β-tellurium dioxide (Pbca); r²SCAN+rVV10; ρ 5.80 g/cm3; decomposition energy ΔEd (compound minus competing phases) 7 meV atom⁻¹; cohesive energy of the solid 3.85 eV per atom [lab value: density 5.9 g/cm³ (orthorhombic, 298 K); TeO2 (P41212): cohesive energy 3.57 eV per atom (heats of formation)]
Bi2Se3 (bismuth selenide) (C2/m); r²SCAN+D4; ρ 7.21 g/cm3; decomposition energy ΔEd (compound minus competing phases) 31 meV atom⁻¹ [lab value: Bi2Se3 (tetradymite, R-3m): density 7.51 g/cm³]